| Compound | Space group | System | Theory | Remark | Result |
|---|---|---|---|---|---|
| MnAu3 | P63/mmc | (0001) surface, 4.7 Å film | GGA-PBEsol | not the ground state; doubtful | degree of spin polarisation around E<sub>F</sub> -19.30 % |
| tetragonal Sc<sub>2</sub>CdSe<sub>4</sub> | I4<sub>1</sub>/amd, no. 141 | substitutional lead on the scandium site (PbSc), substituted fraction x = 1/8 | MS0 | doubtful: it includes the strain energy of another functional's geometry | energy of substitution 4.49 eV |
| trigonal BeZn<sub>2</sub>Se<sub>3</sub> | P3m1, no. 156 | - | HSE | - | volume per atom 21.1 Å³/atom |
| trigonal TaWSe<sub>3</sub>Te | P3m1, no. 156 | - | TM | - | N(E) within ~0.4 eV of E<sub>F</sub> 0.416 states/eV per atom |
| CaLa4Zn5 | P4/mmm | (110) surface, 10.4 Å film | BLYP | doubtful: it includes the strain energy of another functional's geometry | surface energy γ 0.68 J m⁻² |
| Ca2GeP2 | Cmc21 | neutral P interstitial, 30-atom cell | GGA-PBEsol | - | calculated width of the largest electronic gap close to E<sub>F</sub> 0.222 eV; calculated gap between the highest occupied and lowest unoccupied levels 0.000 eV |
| trigonal ordered PtS<sub>0.25</sub>Se<sub>0.5</sub>Te<sub>1.25</sub> | P3m1, no. 156 | neutral platinum vacancy (VPt) (site 2 of 4), 36-atom host supercell | r2SCAN+rVV10 | - | mean outward displacement of first-shell atoms from the defect site 0.062 Å; maximum host-atom displacement Δr<sub>max</sub> 0.206 Å |
| MnCo<sub>2</sub>Al | - | (110) thin film, approximately 10 Å thick, with Sn on the outermost Al sites | HSE | - | N(E) within ~0.2 eV of E<sub>F</sub> 0.267 states/eV per atom; degree of spin polarisation around E<sub>F</sub> 9.74 %; highest spin magnetic moment among all atomic sites 3.743 μB |
| rhombohedral Ag<sub>3</sub>Cu<sub>7</sub> | R-3m, no. 166 | - | r²SCAN | - | enthalpy of formation 0.10 eV atom⁻¹ |
| trigonal GaGeO<sub>3</sub> | P-31m, no. 162 | - | GGA-PBEsol | - | CBM effective mass 0.27 m₀ |
| tetragonal Pd<sub>6</sub>AgSb | P4/mmm, no. 123 | neutral antimony on the silver site (SbAg), 32-atom host supercell | r²SCAN | - | N(E) within ~0.4 eV of E<sub>F</sub> 0.641 states/eV per atom |
| Ti8Ir2Ga | C2/m | (110) surface, 8.2 Å film | r²SCAN | - | surface energy γ 2.08 J m⁻² |
| hexagonal Mg<sub>3</sub>Y<sub>3</sub>CuSi<sub>2</sub> | P-62m, no. 189 | (10-10) face, film 18.5 angstroms in thickness | HSE | - | calculated E<sub>g</sub> 0.00 eV |
| BaAg4Zn4 | I4/m | (001) surface, 9.1 Å film | r²SCAN | - | electron work function 4.25 eV |
| WRu2Ir | Cmcm | - | rev-vdW-DF2 | - | enthalpy of formation -0.23 eV atom⁻¹ |
| Sn2Ge6Se3STe4 | Pm | - | GGA-PBEsol | - | Se–neighbour distance averaged over the 6 closest atoms 2.857 Å; S–neighbour distance averaged over the 6 closest atoms 2.846 Å |
| trigonal Hf<sub>2</sub>S | P-3m1, no. 164 | (11-20) face, film 6.8 angstroms in thickness | HISS+SOC | doubtful: it includes the strain energy of another functional's geometry | surface energy γ 1.98 J m⁻² |
| NdTlS2 | R-3m | (11-20) surface, 4.1 Å film | GGA-PBEsol | - | mean nearest-neighbor separation 2.711 Å; extent of the slab's atomic coordinates along the surface normal 2.071 Å; shortest interatomic distance d<sub>min</sub> 2.638 Å |
| LaNi3PtGa6 | Amm2 | - | r²SCAN | - | Ni–neighbour distance averaged over the 8 closest atoms 2.521 Å |
| cubic ordered In<sub>0.75</sub>Ga<sub>0.25</sub>Bi | P-43m, no. 215 | substitutional germanium on the gallium site (GeGa), substituted fraction x = 1/4 | r²SCAN | - | N(E) within ~0.4 eV of E<sub>F</sub> 0.427 states/eV per atom |
| trigonal TlCdInBr<sub>6</sub> | P312, no. 149 | - | HSE | - | calculated E<sub>g</sub> 3.46 eV |
| tetragonal SrCa<sub>2</sub>Au<sub>3</sub> | P4/mmm, no. 123 | (101) face, film 10.3 angstroms in thickness | r²SCAN | - | mean nearest-neighbor separation 3.025 Å; extent of the slab's atomic coordinates along the surface normal 8.850 Å; shortest interatomic distance d<sub>min</sub> 2.937 Å |
| delta-Pd<sub>2</sub>Al<sub>3</sub> | P-3m1, no. 164 | substitutional cobalt on the palladium site (CoPd), substituted fraction x = 1/18 | SOGGA | doubtful: the average over energy may be far from the value at the Fermi level itself, and can even change the other way | N(E) within ~0.4 eV of E<sub>F</sub> 0.248 states/eV per atom |
| FeIr2 | C2/m | (001) surface, 12.1 Å film | MACE-MPA-0 (machine-learned potential) | not the ground state | surface energy γ 2.70 J m⁻² |